Relaxed structures from a DFT study of Cu on Si's site at the Si core of the 90° Shockley partial in SiC (F-43m)

They can include metastable forms and reference structures, such as a clean host or a free molecule. Learned potentials proposed many of the starting structures, and made any amorphous part.

The defect in the dipole's cell (C288CuSi287, net moment 1 μB), relaxed in r2SCAN:
576
Lattice="15.0888 -15.1411 0.0158 16.9147 15.1411 -0.0209 0 0 12.3218" pbc="T T T"
C 8.443 -7.881 0.014
Si 15.609 -7.254 0.006
C 15.644 -5.364 0.006
C 20.928 -5.381 0.008
Si 22.7 -4.785 0.025
Si 6.603 -4.697 0.007
Si 17.431 -4.735 0.005
C 22.753 -2.899 0.025
C 27.847 -2.914 0.006
C 17.535 -2.846 0.002
Si 2.887 -2.199 0.005
Si 14.023 -2.195 0.001
C 2.655 -0.307 0.003
C 7.789 -0.318 0.042
C 14.273 -0.311 -0.003
Si 6.095 0.376 0.043
C 16.271 2.211 -0.001
C 27.271 2.159 0.003
C 5.882 2.26 0.004
C 11.069 2.349 0.007
Si 18.075 2.842 -0.005
Si 12.819 2.898 0.007
C 18.151 4.733 0.001
C 23.549 4.682 0.027
C 12.867 4.766 0.011
Si 25.352 5.332 0.003
Si 9.344 5.394 -0.002
Si 14.628 5.378 0.006
Si 19.948 5.354 0.004
C 9.341 7.249 0.004
C 14.637 7.257 0.008
C 19.966 7.253 0.001
Si 11.105 7.856 0.023
Si 16.401 7.889 0
Si 21.756 7.886 0.005
C 11.083 9.719 0.05
C 16.366 9.777 -0.005
C 21.732 9.788 -0.006
Si 12.829 10.357 0.006
Si 18.131 10.41 -0.009
Si 10.882 0.505 0.147
Si 23.543 2.756 0.064
Si 24.523 -2.322 0.171
C 25.057 -0.498 0.606
C 26.593 -0.491 1.314
Si 8.806 0.52 1.261
C 13.058 -12.934 1.541
Si 14.82 -12.295 1.545
C 14.742 -10.406 1.545
C 20.031 -10.363 1.535
Si 11.133 -9.802 1.549
Si 16.51 -9.772 1.545
C 11.13 -7.884 1.544
C 16.493 -7.885 1.545
C 21.775 -7.873 1.546
Si 12.93 -7.251 1.546
Si 18.264 -7.253 1.544
C 18.292 -5.371 1.545
C 7.552 -5.297 1.544
C 12.964 -5.35 1.546
Si 20.067 -4.753 1.548
Si 9.371 -4.66 1.512
Si 14.77 -4.728 1.546
C 20.147 -2.869 1.542
C 14.873 -2.835 1.547
C 9.42 -2.74 1.461
Si 11.336 -2.152 1.53
Si 16.691 -2.204 1.54
C 22.169 -0.381 1.49
C 16.927 -0.318 1.525
Si 18.754 0.311 1.499
Si 30.182 0.313 1.503
C 3.26 2.23 1.532
C 13.647 2.221 1.546
C 18.957 2.199 1.529
C 8.451 2.337 1.503
Si 26.271 2.728 1.55
Si 20.792 2.804 1.533
Si 4.983 2.91 1.521
Si 15.423 2.85 1.544
Si 10.203 2.953 1.54
C 15.495 4.738 1.545
C 20.845 4.709 1.542
C 26.245 4.667 1.537
C 10.222 4.802 1.548
Si 6.696 5.412 1.519
Si 17.274 5.368 1.542
C 17.291 7.26 1.541
C 22.667 7.252 1.547
Si 13.749 7.875 1.549
Si 19.071 7.89 1.539
C 13.716 9.752 1.549
C 19.042 9.787 1.534
Si 15.464 10.397 1.535
Si 20.822 10.43 1.532
C 15.374 12.283 1.521
Si 17.114 12.93 1.518
C 16.902 14.823 1.504
Si 23.546 -7.288 1.555
Si 7.545 -7.23 1.557
C 23.542 -5.441 1.562
Si 25.292 -4.835 1.627
C 3.826 -2.816 1.551
Si 21.922 -2.272 1.555
Si 26.966 -2.327 1.554
Si 5.61 -2.134 1.558
C 5.298 -0.252 1.603
C 11.749 -0.299 1.59
Si 3.479 0.345 1.56
Si 13.492 0.33 1.559
Si 22.654 5.328 1.566
Si 11.99 5.384 1.55
C 11.99 7.247 1.56
C 25.264 -2.992 1.716
C 24.384 2.108 1.656
Si 23.918 0.233 1.869
C 9.128 -0.276 2.946
Si 8.611 -2.099 3.027
C 29.285 -0.334 3.005
Si 21.336 0.269 3.02
Si 27.405 0.266 2.96
Si 7.576 2.963 3.029
C 15.716 -12.926 3.086
Si 17.464 -12.285 3.089
C 12.053 -10.421 3.086
C 17.396 -10.401 3.087
Si 13.837 -9.781 3.085
Si 19.15 -9.758 3.084
C 8.443 -7.885 3.093
C 13.824 -7.886 3.085
C 19.132 -7.886 3.086
Si 15.609 -7.256 3.086
Si 20.895 -7.268 3.086
Si 10.238 -7.232 3.083
C 15.644 -5.365 3.086
C 20.902 -5.412 3.089
C 10.258 -5.307 3.072
Si 22.669 -4.843 3.095
Si 12.08 -4.703 3.088
Si 17.431 -4.736 3.085
Si 6.654 -4.635 3.087
C 22.675 -3.017 3.091
C 27.85 -2.9 3.101
C 12.165 -2.805 3.099
C 17.531 -2.848 3.083
C 6.649 -2.663 3.083
Si 2.865 -2.199 3.081
Si 14.021 -2.19 3.093
Si 19.322 -2.224 3.08
C 2.613 -0.308 3.078
C 14.293 -0.306 3.113
C 19.54 -0.335 3.059
Si 0.822 0.323 3.065
Si 10.884 0.349 3.108
Si 16.099 0.324 3.087
C 11.022 2.24 3.071
C 16.284 2.212 3.081
C 21.656 2.156 3.097
C 27.247 2.164 3.062
C 5.821 2.358 3.069
Si 18.084 2.84 3.075
Si 29.037 2.82 3.057
Si 12.793 2.857 3.083
C 12.848 4.738 3.088
C 18.159 4.735 3.079
C 23.546 4.681 3.127
C 7.577 4.814 3.054
Si 25.353 5.327 3.084
Si 9.342 5.406 3.08
Si 14.619 5.364 3.085
Si 19.956 5.357 3.082
C 14.63 7.246 3.087
C 9.339 7.259 3.087
C 19.977 7.264 3.079
Si 11.108 7.851 3.105
Si 16.396 7.883 3.081
Si 21.772 7.904 3.083
C 11.092 9.703 3.131
C 16.36 9.77 3.076
C 21.764 9.829 3.072
Si 12.828 10.36 3.095
Si 18.124 10.405 3.071
C 18.025 12.294 3.06
Si 14.468 12.918 3.053
Si 6.009 0.505 3.189
Si 23.532 2.757 3.185
Si 24.356 -2.346 3.268
C 23.843 -0.512 3.732
Si 8.102 0.517 4.238
C 22.302 -0.501 4.406
C 26.736 -0.379 4.546
C 13.041 -12.938 4.621
Si 14.811 -12.3 4.625
C 14.737 -10.409 4.628
C 20.03 -10.362 4.634
Si 11.151 -9.781 4.628
Si 16.506 -9.774 4.628
C 11.141 -7.875 4.623
C 16.49 -7.888 4.628
C 21.777 -7.873 4.626
Si 18.26 -7.256 4.627
Si 23.547 -7.279 4.641
Si 7.544 -7.234 4.633
Si 12.936 -7.247 4.626
C 12.97 -5.351 4.625
C 18.287 -5.377 4.628
C 23.544 -5.425 4.647
C 7.55 -5.303 4.627
Si 20.06 -4.766 4.628
Si 9.366 -4.666 4.623
Si 14.773 -4.729 4.627
C 20.133 -2.892 4.624
C 3.806 -2.833 4.615
C 14.88 -2.839 4.629
C 9.405 -2.739 4.622
Si 21.905 -2.328 4.613
Si 26.961 -2.271 4.631
Si 16.693 -2.205 4.626
Si 5.575 -2.147 4.614
C 16.928 -0.318 4.627
Si 3.416 0.335 4.63
Si 18.734 0.314 4.607
Si 30.155 0.31 4.568
C 3.254 2.229 4.618
C 13.639 2.222 4.626
C 18.945 2.204 4.62
C 8.436 2.326 4.555
Si 15.422 2.847 4.621
Si 20.772 2.818 4.622
Si 26.341 2.807 4.636
Si 4.978 2.911 4.616
Si 10.195 2.906 4.603
C 15.493 4.735 4.624
C 20.838 4.719 4.627
C 26.281 4.71 4.62
C 10.215 4.772 4.613
Si 22.646 5.339 4.648
Si 6.697 5.409 4.6
Si 11.984 5.373 4.63
Si 17.274 5.364 4.62
C 11.987 7.239 4.641
C 17.289 7.255 4.62
C 22.664 7.257 4.628
Si 13.747 7.868 4.628
Si 19.069 7.885 4.619
C 13.716 9.743 4.628
C 19.036 9.779 4.611
Si 15.462 10.396 4.614
Si 20.815 10.419 4.609
C 15.37 12.286 4.6
Si 17.11 12.931 4.597
C 16.889 14.824 4.579
Si 25.301 -4.824 4.685
C 25.279 -2.972 4.74
Si 11.298 -2.152 4.655
C 5.156 -0.284 4.656
C 11.599 -0.271 4.699
Si 13.439 0.339 4.654
C 24.558 2.142 4.74
Si 24.989 0.26 4.953
C 7.798 -0.293 5.912
Si 8.316 -2.141 6.085
C 19.628 -0.339 6.106
C 29.364 -0.338 6.124
Si 21.509 0.259 6.05
Si 27.569 0.264 6.08
Si 6.046 0.356 6.139
C 21.688 2.157 6.139
C 5.879 2.251 6.134
Si 7.591 2.945 6.1
C 7.578 4.797 6.13
C 18.03 12.297 6.141
Si 14.472 12.908 6.141
C 15.715 -12.927 6.169
Si 17.464 -12.285 6.169
C 12.056 -10.414 6.17
C 17.399 -10.399 6.17
Si 13.838 -9.778 6.17
Si 19.153 -9.749 6.169
C 8.443 -7.884 6.174
C 13.824 -7.883 6.168
C 19.14 -7.875 6.17
Si 15.609 -7.254 6.169
Si 20.908 -7.255 6.169
Si 10.241 -7.241 6.164
C 15.644 -5.364 6.169
C 20.927 -5.382 6.172
C 10.27 -5.331 6.152
Si 22.7 -4.785 6.186
Si 6.6 -4.703 6.164
Si 12.086 -4.713 6.166
Si 17.431 -4.735 6.168
C 22.752 -2.9 6.187
C 27.847 -2.915 6.168
C 6.522 -2.812 6.153
C 12.185 -2.82 6.171
C 17.535 -2.846 6.166
Si 2.874 -2.202 6.162
Si 14.024 -2.197 6.171
Si 19.334 -2.221 6.156
C 2.62 -0.311 6.182
C 14.274 -0.313 6.182
Si 0.812 0.322 6.159
Si 16.079 0.322 6.163
C 16.272 2.211 6.165
C 27.27 2.158 6.165
C 11.075 2.351 6.155
Si 18.075 2.841 6.159
Si 23.543 2.755 6.225
Si 29.047 2.83 6.153
Si 12.824 2.901 6.163
C 18.151 4.732 6.163
C 23.548 4.681 6.188
C 12.867 4.768 6.169
Si 25.352 5.33 6.163
Si 9.345 5.393 6.151
Si 14.629 5.379 6.166
Si 19.948 5.352 6.166
C 9.34 7.246 6.161
C 14.636 7.257 6.168
C 19.965 7.251 6.162
Si 11.104 7.855 6.183
Si 16.4 7.887 6.16
Si 21.754 7.883 6.165
C 11.082 9.718 6.21
C 16.363 9.775 6.155
C 21.729 9.785 6.152
Si 12.828 10.357 6.167
Si 18.127 10.407 6.15
Si 24.523 -2.322 6.332
Si 10.902 0.505 6.279
C 25.057 -0.499 6.766
Si 8.785 0.515 7.241
C 26.592 -0.492 7.476
C 9.39 -2.737 7.614
C 8.458 2.327 7.607
C 13.058 -12.935 7.706
Si 14.82 -12.295 7.709
C 14.742 -10.406 7.709
C 20.042 -10.384 7.7
Si 11.132 -9.803 7.712
Si 16.51 -9.772 7.709
C 11.13 -7.886 7.708
C 16.493 -7.886 7.708
C 21.779 -7.888 7.706
Si 12.929 -7.252 7.71
Si 18.264 -7.254 7.709
Si 23.548 -7.294 7.716
Si 7.544 -7.236 7.716
C 12.964 -5.351 7.711
C 18.293 -5.372 7.708
C 23.542 -5.445 7.723
C 7.546 -5.308 7.702
Si 20.067 -4.755 7.711
Si 9.361 -4.663 7.669
Si 14.77 -4.729 7.71
C 20.148 -2.87 7.704
C 3.82 -2.822 7.706
C 14.874 -2.837 7.714
Si 21.923 -2.273 7.716
Si 26.966 -2.328 7.715
Si 5.606 -2.175 7.71
Si 16.691 -2.206 7.705
Si 11.311 -2.148 7.695
C 22.169 -0.382 7.651
C 5.347 -0.281 7.739
C 16.927 -0.319 7.693
Si 3.476 0.342 7.71
Si 13.457 0.332 7.735
Si 18.754 0.31 7.663
Si 30.178 0.312 7.67
C 3.277 2.225 7.693
C 13.634 2.221 7.71
C 18.956 2.198 7.692
Si 26.27 2.727 7.712
Si 15.415 2.848 7.706
Si 20.791 2.803 7.695
Si 5.007 2.887 7.669
Si 10.2 2.957 7.681
C 15.491 4.736 7.706
C 20.844 4.707 7.704
C 26.244 4.666 7.698
C 10.22 4.803 7.701
Si 22.652 5.326 7.727
Si 6.707 5.393 7.679
Si 11.989 5.385 7.708
Si 17.271 5.366 7.703
C 11.989 7.247 7.72
C 22.665 7.248 7.708
C 17.288 7.258 7.702
Si 13.748 7.875 7.709
Si 19.069 7.887 7.7
C 13.715 9.752 7.71
C 19.038 9.783 7.693
Si 15.464 10.396 7.696
Si 20.818 10.421 7.691
C 15.374 12.282 7.683
Si 17.113 12.929 7.681
C 16.896 14.822 7.677
Si 25.292 -4.837 7.788
C 11.687 -0.287 7.772
C 24.384 2.107 7.817
C 25.263 -2.993 7.877
Si 23.919 0.232 8.03
C 8.898 -0.257 8.924
Si 27.404 0.266 9.123
C 15.727 -12.927 9.247
Si 17.477 -12.286 9.25
C 12.052 -10.421 9.248
C 17.402 -10.405 9.248
Si 13.836 -9.781 9.248
Si 19.159 -9.768 9.245
C 13.824 -7.887 9.247
C 19.136 -7.895 9.247
Si 15.608 -7.256 9.247
Si 20.899 -7.277 9.246
Si 10.234 -7.228 9.245
C 15.645 -5.367 9.247
C 20.904 -5.419 9.249
C 10.252 -5.299 9.233
Si 6.645 -4.656 9.245
Si 12.075 -4.7 9.249
Si 17.431 -4.737 9.247
C 17.533 -2.849 9.244
C 6.627 -2.706 9.235
Si 2.875 -2.204 9.244
Si 19.323 -2.225 9.241
Si 8.536 -2.091 9.172
C 2.647 -0.31 9.243
C 19.542 -0.336 9.22
C 29.282 -0.335 9.169
Si 0.834 0.323 9.229
Si 16.087 0.322 9.249
Si 21.337 0.268 9.181
C 16.276 2.21 9.242
C 27.246 2.164 9.224
C 5.877 2.294 9.223
C 10.992 2.257 9.229
Si 18.08 2.839 9.236
Si 29.036 2.82 9.219
Si 7.632 2.904 9.198
Si 12.774 2.857 9.243
C 12.842 4.739 9.249
C 18.155 4.733 9.24
C 7.588 4.78 9.211
Si 25.352 5.327 9.246
Si 9.346 5.397 9.242
Si 14.615 5.363 9.246
Si 19.953 5.355 9.243
C 14.628 7.246 9.248
C 9.338 7.252 9.247
C 19.974 7.26 9.24
Si 16.396 7.882 9.242
Si 21.768 7.898 9.243
C 16.361 9.771 9.237
C 21.757 9.819 9.232
Si 18.126 10.405 9.232
C 18.032 12.296 9.222
Si 14.467 12.917 9.215
C 8.441 -7.886 9.255
Si 22.67 -4.846 9.256
C 22.675 -3.02 9.252
C 27.85 -2.901 9.263
C 12.152 -2.802 9.259
Si 14.011 -2.191 9.254
C 14.271 -0.308 9.275
Si 10.744 0.384 9.261
Si 6.028 0.47 9.285
C 21.656 2.156 9.258
Si 23.532 2.757 9.346
C 23.545 4.68 9.288
Si 11.108 7.848 9.266
C 11.091 9.701 9.292
Si 12.828 10.359 9.256
Si 24.356 -2.347 9.429
C 23.843 -0.513 9.893
C 22.302 -0.502 10.566
Cu 8.229 0.401 10.577
C 26.735 -0.379 10.707
Si 30.158 0.31 10.727
C 16.898 14.824 10.737
C 13.045 -12.938 10.78
Si 14.815 -12.3 10.784
C 14.738 -10.41 10.788
C 20.045 -10.381 10.787
Si 11.15 -9.779 10.789
Si 16.508 -9.775 10.787
C 11.14 -7.872 10.783
C 16.491 -7.889 10.787
C 21.782 -7.885 10.786
Si 18.261 -7.258 10.785
Si 23.549 -7.283 10.803
Si 7.543 -7.234 10.795
Si 12.935 -7.246 10.786
C 12.969 -5.35 10.783
C 18.288 -5.378 10.787
C 23.545 -5.428 10.809
C 7.546 -5.305 10.788
Si 20.061 -4.768 10.786
Si 25.301 -4.825 10.847
Si 14.772 -4.729 10.786
Si 9.355 -4.65 10.78
C 20.134 -2.894 10.784
C 3.821 -2.826 10.779
C 14.879 -2.841 10.786
C 9.378 -2.71 10.773
Si 21.905 -2.329 10.774
Si 26.96 -2.271 10.792
Si 5.602 -2.169 10.777
Si 16.692 -2.206 10.784
Si 11.271 -2.146 10.808
C 5.291 -0.281 10.798
C 11.513 -0.259 10.845
C 16.928 -0.32 10.782
Si 3.47 0.344 10.781
Si 13.4 0.343 10.803
Si 18.734 0.314 10.765
C 3.281 2.228 10.773
C 13.623 2.223 10.785
C 18.944 2.203 10.779
C 8.442 2.383 10.765
Si 15.413 2.846 10.78
Si 20.772 2.818 10.782
Si 26.341 2.808 10.797
Si 5.014 2.89 10.789
Si 10.187 2.915 10.782
C 15.489 4.735 10.785
C 20.837 4.718 10.788
C 26.28 4.712 10.781
C 10.22 4.784 10.782
Si 22.646 5.339 10.809
Si 6.713 5.392 10.762
Si 11.986 5.377 10.794
Si 17.271 5.364 10.781
C 11.989 7.242 10.803
C 17.289 7.256 10.781
C 22.663 7.256 10.789
Si 13.749 7.87 10.79
Si 19.07 7.885 10.78
C 13.718 9.745 10.789
C 19.04 9.782 10.772
Si 15.464 10.398 10.776
Si 20.819 10.42 10.772
C 15.374 12.288 10.761
Si 17.115 12.931 10.759
C 25.278 -2.973 10.902
C 24.558 2.142 10.901
Si 24.988 0.26 11.114
Si 21.509 0.259 12.21
Si 27.57 0.265 12.24
C 15.721 -12.927 12.323
Si 17.471 -12.286 12.328
C 12.056 -10.414 12.33
C 17.402 -10.4 12.325
Si 13.839 -9.777 12.329
Si 19.156 -9.75 12.322
C 13.824 -7.882 12.327
C 19.141 -7.875 12.324
Si 20.91 -7.255 12.326
Si 10.24 -7.236 12.322
C 10.267 -5.321 12.308
Si 12.085 -4.71 12.321
C 6.528 -2.807 12.321
C 12.184 -2.817 12.318
Si 19.334 -2.222 12.315
Si 8.325 -2.119 12.288
C 19.628 -0.339 12.264
C 29.365 -0.338 12.282
Si 0.83 0.323 12.308
Si 16.079 0.323 12.311
C 21.688 2.157 12.299
Si 29.047 2.831 12.312
Si 7.599 2.941 12.29
C 7.577 4.804 12.311
C 18.039 12.302 12.302
Si 14.473 12.909 12.302
